At the r2SCAN+SOC level, a (001)-oriented Ag2Te3 surface (No. 71) (14.9 Å film) (remark: doubtful: it includes the strain energy of another functional's geometry) shows a surface energy γ of 0.21 J m⁻².
At the r²SCAN level, aluminum-site cadmium (Cd_{Al}) in full-Heusler ScAu2Al (1 in 8) shows an a-axis lattice constant of 6.567 Å, an average distance from the impurity site to the 8 nearest atoms of 2.938 Å and an atomic volume change ΔΩ/Ω0 of 0.865 %.
According to GGA-PBEsol, NaAlSi (P4/nmm) has a density of electronic states g(E) within roughly 0.2 eV on either side of the Fermi level of 0.145 states/eV per atom.
According to r²SCAN, oxygen-site sulfur (S_{O}) (next to 2 Sb) in Ba3AlSb2O9 (No. 164) (1 in 18) has a density of electronic states g(E) within roughly 0.4 eV on either side of the Fermi level of 0.065 states/eV per atom.
According to GAM, La2NiAu3Ge4 (No. 115) has a density of electronic states g(E) within roughly 0.4 eV on either side of the Fermi level of 0.545 states/eV per atom.
According to vdW-DF3-opt2, the (001) surface of TiSe2 (Fd-3m) (12.6 Å film) has an electron work function of 5.67 eV.
At the HSE level, Na2ZnO2 (P21/c) shows a calculated widest gap in the density of states around EF of 3.086 eV and a calculated occupied-unoccupied gap of 3.086 eV.
At the HSEsol level, Cl substituting for O (3-fold site) in BaV3O8 (R-3) (1 in 24) shows a density of electronic states g(E) within roughly 0.4 eV on either side of the Fermi level of 0.000 states/eV per atom, a net spin magnetic moment per cell of 4 Bohr magnetons and a largest on-site spin moment of 1.583 Bohr magnetons.